Calculated properties

We ran PET-OMAD-S (machine-learned potential) on molybdenum mononitride (P-6m2, hexagonal) (lattice fixed to that of NbN) and found that its lowest optical phonon at the zone centre (negative if imaginary) is 401.0 cm⁻¹. When Ni4PdCuSn2 (R-3m) is calculated with PET-OMat-S (machine-learned potential), the lowest optical phonon at the zone centre (negative if imaginary) is 75.09 cm⁻¹. When Al2 As3 Ga1 (P3m1, trigonal) is calculated with DFT (PBEsol), the lowest optical phonon at the zone centre (negative if imaginary) is 58.39 cm⁻¹. We ran DFT (PBE) on stishovite (SiO2) (P42/mnm) and found that its lowest optical phonon at the zone centre (negative if imaginary) is 223.0 cm⁻¹ and its mean electronic relative permittivity is 3.469. Measurements on SiO2 (amorphous) find an electronic permittivity of 2.1.